Within r2SCAN meta-GGA, tetragonal HfMnSi (No. 129) is found to have an average volume per atom of 15.4 Å³ per atom. Within r2SCAN meta-GGA, CaNi3ZnC (P6/mmm) is found to have a Ca 3d projected DOS at the Fermi level (states/eV per Ca atom) of 0.12, a Ni 3d projected DOS at the Fermi level (states/eV per Ni atom) of 0.29, a Zn 3d projected DOS at the Fermi level (states/eV per Zn atom) of 0.004 and a C 2p projected DOS at the Fermi level (states/eV per C atom) of 0.21. Within r2SCAN meta-GGA, orthorhombic PdIrTe3 (No. 36) is found to have a N(EF) including spin-orbit coupling of 0.65 per eV per atom. Within r²SCAN+U, tetragonal Ti2VO6 (No. 136) is found to have an EFG tensor eigenvalue Vzz for Ti of 1.96 ×10²¹ V/m², an EFG asymmetry parameter η at the Ti site of 0.14, a Ti NQCC (absolute value) of 11.7 MHz, a highest zero-field quadrupole resonance frequency of the Ti nuclei of 2.51 MHz, an EFG tensor eigenvalue Vzz for V of 8.54 ×10²¹ V/m² and an EFG asymmetry parameter η at the V site of 0.02. Within r2SCAN meta-GGA, orthorhombic RbPb2YF8 (No. 47) is found to have a r2SCAN gap without SOC of 4.80 eV. When Cd2GeO4 (amorphous) is measured, the optical gap is 3.4 eV. Within HSE06 hybrid DFT, Cd2GeO4 (Fddd) is found to have a computed Eg (direct) of 2.86 eV and a computed band gap in the presence of spin-orbit coupling of 2.67 eV. Within r²SCAN+U, trigonal KSrVF6 (No. 163) is found to have a magnetic moment of 0.22 Bohr magnetons per atom. Within r2SCAN meta-GGA, orthorhombic Ca6Si2Bi (No. 71) is found to have a ΔEf of -0.60 eV per atom.